Computed values

Calculations on a neutral Au-site vacancy (VAu) in AuPdRhZr (#47) (simulation box of 32 atoms) with DFT (PBEsol) (remark: doubtful: the average over energy may be far from the value at the Fermi level itself, and can even change the other way) yield a N(E) within ~0.4 eV of EF of 0.142 states/eV per atom.
With hybrid DFT (HSE06), we obtain for Co2HfBSi (#107) a N(E) within ~0.4 eV of EF of 0.267 states/eV per atom.